DFT results

At the GGA-PBEsol level, FeB-type hafnium monosilicide [Pnma] ((001) in-plane biaxial strain of -2%) shows a density of states within about 0.2 eV of the Fermi energy of 0.242 states/eV per atom.